Measurements on CTa (Fm-3m) find a formation enthalpy of -143.6 kJ/mol (298 K). WC-type CTa in P-6m2, hexagonal was studied in WC (remark: doubtful: it includes the strain energy of another functional's geometry), where its enthalpy of formation equals -0.3 eV per atom.
Within GGA-PBEsol, ordered In0.75Ga0.25Te0.25Se0.25S0.5 in Pm, monoclinic (SL with (m, n) = (2, 2)) is found to have an enthalpy of formation of -0.4 eV per atom.
Within GGA-PBEsol, Au2CoCu2In2Ni in Pmmm, orthorhombic (SL with (m, n) = (2, 2)) (remark: not the ground state) is found to have an enthalpy of formation of 0.0 eV per atom.
Within MS-B86bl, Co2IrNi2 in P4/m, tetragonal (SL with (m, n) = (1, 1)) (remark: doubtful: it includes the strain energy of another functional's geometry) is found to have an enthalpy of formation of 0.0 eV per atom.
Within GGA-PBEsol, CrLi2Se4Ti in P2/m, monoclinic (remark: doubtful: it includes the strain energy of another functional's geometry) is found to have an enthalpy of formation of -1.1 eV per atom.
ordered Ta0.5Nb0.5S2 in P-3m1, trigonal (SL with (m, n) = (1, 1)) was studied in rVV10, where its enthalpy of formation equals -1.1 eV per atom.
CrMnV in Cmme, orthorhombic (SL with (m, n) = (2, 2)) was studied in PET-OMat-S (machine-learned potential), where its enthalpy of formation equals -0.1 eV per atom.
ordered CuSi0.5Ge0.5AsS in R3m, rhombohedral (SL with (m, n) = (1, 1)) was studied in DFT-LDA (remark: doubtful: it includes the strain energy of another functional's geometry), where its enthalpy of formation equals -0.3 eV per atom.
Within SevenNet-0 (machine-learned potential), CrRh5 in P4/mmm, tetragonal is found to have an enthalpy of formation of 0.0 eV per atom.
Within r2SCAN+rVV10, NaS2Ti in P-3m1, trigonal is found to have an enthalpy of formation of -1.6 eV per atom.
NbWGa in I4mm was studied in GGA-PBEsol, where its enthalpy of formation equals -0.1 eV per atom.
GdYRu2Pd2 in Imm2 (1 + 1 superlattice) was studied in PET-OMat-S (machine-learned potential), where its enthalpy of formation equals -0.5 eV per atom.
Ba2Mg4Au2ZnCd in P4mm (2 + 2 superlattice) was studied in SevenNet-0 (machine-learned potential) (remark: doubtful: it relaxed to a cell whose proportions differ from the given one's by over 8%), where its enthalpy of formation equals -0.4 eV per atom.
NbRu2Zn in P4/mmm was studied in RPA@r2SCAN, where its enthalpy of formation equals -0.3 eV per atom.
Within PBEsol+D3(BJ), KGaOTe in Pmm2 is found to have an enthalpy of formation of -1.0 eV per atom.
Within DFT-LDA, Cd2MgSe2Te in Imm2, orthorhombic (remark: doubtful: it includes the strain energy of another functional's geometry) is found to have an enthalpy of formation of -0.6 eV per atom.